Calculated properties

a-InGaZnO₄ obtained at a quenching rate of 270 K ps⁻¹, Ga atom (bonded to 4 O; 3.25 Å from the defect) at an O vacancy (charge +2; the missing O was bonded to 2 In and 1 Zn; nearest metals Zn at 2.0 Å, In at 2.0 Å, In at 2.6 Å, Ga at 3.1 Å and Ga at 3.2 Å) by DFT-r2SCAN (remark: such values missed their lab check; a learned potential made the glass) → ⁷¹Ga quadrupole coupling constant (C_Q) 21.5 MHz, quadrupolar asymmetry parameter ηQ 0.69